Formula, Functional, Remark, Result
Cu monomer on W(110) with a quarter of the first-layer atoms replaced by Mg, r2SCAN+rVV10, the added element's arrangement is assumed, "adatom–W bond length (shortest) at the lowest-barrier diffusion transition state 2.35 angstrom; adatom height at the transition state of the easiest hop, relative to the clean surface's outermost atom 1.45 angstrom; Bader charge at the saddle point of the lowest-barrier hop -0.38 e; magnitude of the adatom's Hirshfeld spin moment at the transition state of the lowest-barrier hop 0.00 μB"
one molybdenum adatom on a 1×1 commensurate tungsten overlayer two atomic layers thick on Ta(110), r2SCAN+rVV10, the added element's arrangement is assumed, "shortest adatom–W bond length at the global-minimum site 2.45 angstrom; Δz from the clean surface's topmost atom, at the most stable binding site 1.76 angstrom; Bader charge at the preferred adsorption site -0.15 e; Hirshfeld spin moment (absolute value) of the adsorbed atom at its global-minimum adsorption site 0.00 μB"
single W adatom on a pseudomorphic W monolayer on Ru(0001), r2SCAN+rVV10, the added element's arrangement is assumed, "adatom–W bond length (shortest) at the lowest-barrier diffusion transition state 2.44 angstrom; adatom height at the transition state of the easiest hop, relative to the clean surface's outermost atom 1.85 angstrom; Bader charge at the saddle point of the lowest-barrier hop -0.10 e; magnitude of the adatom's Hirshfeld spin moment at the transition state of the lowest-barrier hop 0.00 μB"